When a C atom (in a molecule with no bond to the surface; bonded to H and 2 N; C-N 1.32 to 1.36 Å) of intact adsorbed 1,2,4-triazole on OH-terminated amorphous SiO₂ (4.1 OH nm⁻²) (surface coverage 0.69 nm⁻²) is calculated with PBEsol ΔSCF on r2SCAN+rVV10 geometries (remark: its lab check passed, but had no case like this; one small patch, and a learned potential made the glass; the surface is metastable, as it has a lower form), the C 1s core ionization energy (relative to the vacuum level of the surface with no adsorbate, calibrated using one experimental peak) is 292.32 eV.